DFT results

With HSE06, we obtain for the Mg_Hf-Mg_Hf complex in HfO2 (Pca2_1) (charge -1, spin 1/2, about C1 symmetry, nucleus: Hf with 7 O at 2.06 to 2.28 Å, 4.14 Å from the atom with the most spin) (remark: this charge is never the stable one; the electron may be partly the host's own; the isotropic part lacks core polarization) an A_iso(¹⁷⁷Hf) of 1.37 MHz and a dipolar ¹⁷⁷Hf hyperfine coupling constant T (A∥ = a_iso + 2T) of 0.41 MHz.
With DD-PBE0 on HSE06 geometries, we obtain for Ga on Hf's site next to interstitial H in HfZrO4 (Pc) (polar orthorhombic phase, Hf and Zr in alternate (001) planes, charge -1, spin 1/2, about C1 symmetry, nucleus: Hf with 7 O at 2.05 to 2.25 Å, 3.39 Å from the atom with the most spin) (remark: this charge is never the stable one; the isotropic part lacks core polarization) an A_iso(¹⁷⁷Hf) of 3.02 MHz and a dipolar ¹⁷⁷Hf hyperfine coupling constant T (A∥ = a_iso + 2T) of 0.42 MHz.
Calculations on Hf_Ga in GaAs (charge 0, spin 1/2, about D2 symmetry, nucleus: Hf with 4 As at 2.58 to 2.59 Å, part of the defect and with the most spin) with r2SCAN on HSE06 geometries (remark: hardly checked against measurements for such a metal; another electronic state than HSE06's; the orbital term is left out, and may be large; the isotropic part lacks core polarization) yield an A_iso(¹⁷⁷Hf) of 32.7 MHz and a dipolar ¹⁷⁷Hf hyperfine coupling constant T (A∥ = a_iso + 2T) of 6.81 MHz.
With HSE06, we obtain for Hf_Ge in hexagonal GeO2 (charge +1, spin 1/2, about C1 symmetry, nucleus: Hf with 4 O at 1.90 to 2.11 Å, part of the defect, 2.11 Å from the atom with the most spin) (remark: the isotropic part lacks core polarization) an A_iso(¹⁷⁷Hf) of -29.1 MHz and a dipolar ¹⁷⁷Hf hyperfine coupling constant T (A∥ = a_iso + 2T) of -1.16 MHz.
With HSE06, we obtain for the Al_Si-Hf_Si complex in β-Si3N4 (P6_3/m) (charge 0, spin 1/2, about Cs symmetry, nucleus: Hf with 5 N at 1.97 to 2.78 Å, part of the defect, 2.02 Å from the atom with the most spin) (remark: the isotropic part lacks core polarization) an A_iso(¹⁷⁷Hf) of -26.5 MHz and a dipolar ¹⁷⁷Hf hyperfine coupling constant T (A∥ = a_iso + 2T) of 5.33 MHz.
Calculations on Y on Hf's site next to a vacancy of O in HfSiO4 (I41/amd) (charge 0, spin 1/2, about Cs symmetry, nucleus: Hf with 8 O at 2.09 to 2.27 Å, 3.64 Å from the atom with the most spin) with PBEsol on HSE06 geometries (remark: this charge is never the stable one; the isotropic part lacks core polarization) yield an A_iso(¹⁷⁷Hf) of 27.3 MHz and a dipolar ¹⁷⁷Hf hyperfine coupling constant T (A∥ = a_iso + 2T) of 2.29 MHz.
Calculations on the Ge_Al-Hf_Al complex in AlN (charge +1, spin 1/2, about C1 symmetry, nucleus: Hf with 4 N at 2.02 to 2.08 Å, part of the defect, 2.89 Å from the atom with the most spin) with r2SCAN on HSE06 geometries (remark: this charge is never the stable one; the isotropic part lacks core polarization) yield an A_iso(¹⁷⁷Hf) of 55.6 MHz and a dipolar ¹⁷⁷Hf hyperfine coupling constant T (A∥ = a_iso + 2T) of 17.9 MHz.